Calculated properties

Task: estimate the GGA-PBE result for a sheet of HfTiAs2Br2 (+1% biaxial strain in its plane) (remark: doubtful).
Answer: electron affinity 3.86 eV

Q: What does HSE give for a free-standing 2D crystal of Br₄CuGa (+2% biaxial strain in its plane)?
A: The electron affinity is 4.41 eV.